According to r2SCAN with semicore states, a Zn atom (bonded to 4 O at 1.94 to 2.08 Å) in amorphous gallium zinc oxide with an atomic Ga:Zn ratio of 1:5 (defect-free quenched configuration #4) (remark: such values missed their lab check; a learned potential made the glass) has a ⁶⁷Zn quadrupolar coupling constant C_Q of 22.6 MHz.
At the LAK on r2SCAN geometries level, a Zn atom (bonded to 4 O at 1.96 to 2.16 Å) in amorphous indium zinc oxide with an atomic In:Zn ratio of 1:5 (defect-free quenched configuration #6) (remark: such values missed their lab check; a learned potential made the glass) shows a ⁶⁷Zn quadrupolar coupling constant C_Q of -24.3 MHz.
According to LAK on r2SCAN geometries, a Zn atom (bonded to 4 O at 1.95 to 1.98 Å) in amorphous indium zinc oxide with an atomic In:Zn ratio of 1:2 (defect-free quenched configuration #4) (remark: such values missed their lab check; a learned potential made the glass) has a ⁶⁷Zn quadrupolar coupling constant C_Q of -10.2 MHz.